DFT results

Compound, Symmetry, System, Theory, Remark, Work function [eV]
HfCrP, P-62m, "(10-10) face, 5.7 Å thick", r2SCAN, -, 3.94
Co2NiAl, I-4m2, "(100) surface, 9.1 Å film", HSE06, doubtful, 4.39
SnSbTe3, P21/m, "sheet, 1 layer", HSE06, -, 4.99
BaAuSn3, I4mm, "(100) surface, 5.0 Å film", r²SCAN+SOC, -, 4.01
PdNiCu4, -, "slab model of the (110) surface, approximately 9 Å thick, with Ag on the outermost Cu sites", r2SCAN, -, 4.55
CaCuBi, P-62m, "(10-10) face, 18.6 Å thick", vdW-DF3-opt1, doubtful, 2.70
Hf3PtCu2Zn3, P-62m, "(10-10) face, 5.9 Å thick", PBEsol, -, 3.78
CaZr5N6, C2/m, "(010) face, 4.9 Å thick", PBEsol, -, 3.12
Ta6Nb5, C2/m, "(100) face, 17.6 Å thick", r²SCAN+rVV10, -, 3.62
PtCuAl, F-43m, "(110) face, 8.2 Å thick", vdW-DF3-opt1, -, 4.80
Mg2YAu, Cmcm, "(100) face, 10.9 Å thick", r2SCAN, -, 3.55
PdCu3, -, "slab model of the (100) surface, approximately 7 Å thick, with Cd on the outermost Cu sites", HSE06, -, 3.91
Ti5Ru4Rh, P4/mmm, "(101) face, 12.0 Å thick", r2SCAN, -, 3.65
AuCu2Zn, I-4m2, "(100) surface, 3.8 Å film", optB88-vdW, -, 4.89
Ba3Ga2, C2/c, "(110) surface, 18.4 Å film", r2SCAN, -, 2.22
La2Au4Ag3, Fmmm, "(001) face, 7.2 Å thick", PBEsol, doubtful, 3.89